First-principles data

Calculations on TlYSe2 (R-3m) with r2SCAN+rVV10 yield a density of 6.56 g/cm³, an energy above competing phases of -57 meV/atom and a cohesive energy of 4.63 eV/atom. Measurements on TlYSe2 (monoclinic) find a density of 6.34 g/cm³ (X-ray).
With DFT-r2SCAN, we obtain for BeZnGe2As4 (I-4) a density of 5.09 g/cm³, an energy above competing phases of 9 meV/atom and a cohesive energy of 3.28 eV/atom.
With DFT-r2SCAN, we obtain for Sr7AgPd24O32 (Im-3) a density of 7.93 g/cm³, an energy above competing phases of 6 meV/atom, a cohesive energy of 4.40 eV/atom and a states at Fermi level of 0.18 per eV per atom.
With DFT-r2SCAN, we obtain for Li5Ti3O8 (R-3m) a density of 3.60 g/cm³, an energy above competing phases of 25 meV/atom, a cohesive energy of 5.64 eV/atom and a states at Fermi level of 0.15 per eV per atom.